Simulation summary

Crystal, Space group, Case, Functional, Result
monoclinic As3 Ge2 P1 Sn2, "C2, monoclinic", -, DFT-PBEsol, DOS near EF (about ±0.2 eV) 0.289 states/eV per atom
cubic Nb-V-Pt compound Nb6VPt, "Pm-3, cubic", -, SG4, DOS near EF (about ±0.2 eV) 1.318 states/eV per atom
cubic Ti-Ta-Mn-Ni compound TiTaMnNi, "F-43m, cubic", -0.5% biaxial strain in the (001) plane, DFT-PBEsol, DOS near EF (about ±0.2 eV) 1.082 states/eV per atom; mean Fermi speed 2.882 10⁵ m/s; E_strained − E_unstrained 0.403 meV per atom; mean in-plane stress (negative in compression) -1.020 GPa
tetragonal Fe-Ag-Ni compound FeAgNi, "I4mm, tetragonal", -, LDA (VWN), DOS near EF (about ±0.2 eV) 0.988 states/eV per atom; mean Fermi speed 2.969 10⁵ m/s; DOS spin polarization near EF -66.94 %; largest on-site spin moment 2.597 Bohr magnetons